DFT (PBE) gives Co4NiSi10 (#12) (+0.8% uniaxial deformation along [001]) a cell parameter a of 12.56 Å, a b lattice parameter of 3.784 Å, a lattice parameter c of 9.319 Å, a ρ of 4.930 g/cm^3, an avg. NN distance rNN of 2.313 Å and a shortest Si–X distance (X in the first shell) of 2.300 Å.

HSE06@PBE gives Ga2AlPAs2 (#156) a computed Eg of 1.54 eV.

SevenNet-0+D3(BJ) (machine-learned potential) predicts that ZrPtSe4 (#10) (+2.25% shear, axes [001] and [010]) (remark: without LO-TO splitting) has a highest optical phonon frequency at Γ of 206 cm^-1.

AM05 gives NaLiTa2O6 (#146) an electron band mass of 0.86 m0.